Task: estimate the PBE0-D3(BJ)//ωB97X-D3(BJ) result for cleavage of the ZrH2Cl–Cl bond in gas-phase ZrH2Cl2 (remark: not checked against measurements; a structure keeps a stray imaginary mode).
Answer: bond dissociation energy (BDE) at 0 K 5.17 eV

Q: What does r2SCAN give for the Ge_{Si}–N_{i} pair in silicon-I (charge 0, Cs symmetry) (remark: further local modes may be missing)?
A: The mean bond length d_N–Si from the defect N to its 3 nearest Si atoms (64-atom host supercell, 1×1×1 k-mesh) is 1.751 Å and the net integrated spin magnetization is 1 μ_B.

Task: estimate the PBE0-D3(BJ)/SMD//B3LYP-D4 result for the aqueous cleavage of the Si-N bond of Si(NH2)3-NHSiH3 (a cluster model of silicon nitride) by two HF (3 further explicit waters, etchant at 1 mol/L, its parts already together, associative path) (remark: this method missed its lab check).
Answer: free energy of adduct intermediate IM3 with respect to the isolated reactants at 25 °C -90.1 kJ mol⁻¹, G_rel of the 4th intermediate (adduct, 25 °C, separated reactants as reference) -55.2 kJ mol⁻¹, Gibbs energy of the hydrogen-transfer transition state TS5 referenced to infinitely separated reactants at 25 °C -50.6 kJ mol⁻¹, free-energy difference at 25 °C (fifth intermediate, an adduct, minus separated reactants) -52.7 kJ mol⁻¹, relative free energy of TS6 (Si-N scission, 25 °C, isolated reactants = 0) -43.9 kJ mol⁻¹ and Gibbs free energy change from the separated reactants to the product complex at 25 °C -100.8 kJ mol⁻¹

Task: estimate the r2SCAN result for an O atom (bonded to 1 In and 2 Ga; 3.63 Å from the defect) at interstitial H (charge -1; as a hydroxyl; nearest metals Ga at 2.5 Å, In at 2.6 Å, Zn at 2.8 Å, In at 3.0 Å and In at 3.1 Å) in InGaZnO4 (amorphous, low density, 5.24 g/cm³) (remark: such values missed their lab check; a learned potential made the glass; metals trap two of the electrons, and in HSE06 such forms are almost never as stable as charge +1).
Answer: ¹⁷O QCC (C_Q) 5.30 MHz and ηQ 0.47

Q: What does HSE06 + transition-state theory with a kT/h prefactor give for oxygen vacancy near the a-HfO2/a-InGaZnO4 interface (2.4 Å into the amorphous InGaZnO4 from interface 1, total charge +2, reaction: H in the O vacancy + H on a nearby anion → the vacancy + H2) (remark: one path at one site in one model; not checked against measurements)?
A: The base-10 logarithm of the zero-point-corrected forward rate in s⁻¹ at 125 °C is 1.8, the base-10 logarithm of the zero-point-corrected forward rate in s⁻¹ at 400 °C is 6.6, the log10 of the backward rate constant in s⁻¹, including ZPE correction, at 125 °C is 5.8 and the log10 of the backward rate constant in s⁻¹, including ZPE correction, at 400 °C is 8.9.

Q: What does r²SCAN+rVV10 give for tetragonal HfO2 in P42/nmc with non-compensating O vacancies at 1.56% of the O sites (clamped to the polar phase's (111) plane at 0% biaxial strain, in its own lowest orientation, Hf32O63 cell) (remark: not checked against measurements)?
A: The shortest pseudocubic lattice parameter is 5.040 Å, the intermediate-length cell edge in the pseudocubic setting is 5.042 Å and the longest edge of the pseudocubic cell is 5.178 Å.

Q: What does r²SCAN+rVV10 give for the reaction N-AlMeCl* + NH3 → N-AlCl(NH2)* + CH4 (co-reactant's ligand exchange; following N-H* + AlMe2Cl → N-AlMeCl* + CH4; the grafted Al is bonded to one N and two NH2 of the surface) on β-Si3N4(0001) surface with 6.0 NH2/nm² and 6.0 NH/nm² (1.50 nm² cell)?
A: The Al-N internuclear distance across the new bond in the optimized product structure is 1.82 Å and the H-N internuclear distance across the new bond in the optimized product structure is 1.02 Å.

Task: estimate the r2SCAN result for a Ce_{In} center in bixbyite indium(III) oxide (on the 24d site with 6 O neighbours at a mean 2.19 Å).
Answer: unpaired-spin count for q = +1 0.0 and unpaired-spin count for q = 0 1

Q: What does RPBE//rev-vdW-DF2 give for the CH3CHCCCH2* ⟶ CH3CCCCH2* + H* dissociation on the mixed Ru/Si-terminated (110) facet of RuSi (CsCl type) (remark: not checked against measurements)?
A: The reaction energy with each species adsorbed separately is 1.03 eV.

Task: estimate the transition-state theory on optB88-vdW//r²SCAN+rVV10 result for Mo(CO)6 adsorbed on a full inhibitor layer of (dimethylamino)trimethylsilane (bound by SiMe3(NMe2) + H* → SiC3H9* + C2H7N; 2.8 per nm²), less one molecule per cell, on OH-terminated amorphous SiO2 (4.1 OH nm⁻²) (1.45 nm² cell) (remark: not checked against measurements; one patch of a glass that a learned potential made; the slab has a lower form; with estimated vibrations).
Answer: kB T² d ln k_des/dT for molecular desorption at 250 °C 0.69 eV, common logarithm of k_des in s⁻¹ for the molecularly adsorbed species leaving intact at 150 °C 8.2, common logarithm of k_des in s⁻¹ for the molecularly adsorbed species leaving intact at 250 °C 9.8 and common logarithm of k_des in s⁻¹ for the molecularly adsorbed species leaving intact at 350 °C 10.8

Task: estimate the binary-encounter-Bethe (BEB) theory on Hartree-Fock orbitals with an ωB97M-V threshold result for gaseous P(OEt)3 (name: triethoxyphosphine) (remark: not checked against measurements).
Answer: total electron-impact ionization cross section Q_ion(10 eV) 0.172 Å², total electron-impact ionization cross section Q_ion(12 eV) 0.505 Å², total electron-impact ionization cross section Q_ion(15 eV) 1.87 Å², total electron-impact ionization cross section Q_ion(20 eV) 6.27 Å², total electron-impact ionization cross section Q_ion(30 eV) 13.7 Å² and total electron-impact ionization cross section Q_ion(50 eV) 20.6 Å²

Task: estimate the LAK on r²SCAN geometries result for an O atom (bonded to 3 In and 1 Ga; 3.21 Å from the defect) at an O vacancy holding one H (charge +1; as H on metal; the missing O was bonded to 3 In and 1 Ga; nearest metals Ga at 1.7 Å, In at 2.2 Å, In at 2.5 Å, Ga at 3.3 Å and In at 3.4 Å) in amorphous oxide of In and Ga in the atomic ratio 3:1 (remark: such values missed their lab check; a learned potential made the glass).
Answer: ¹⁷O QCC (C_Q) 3.06 MHz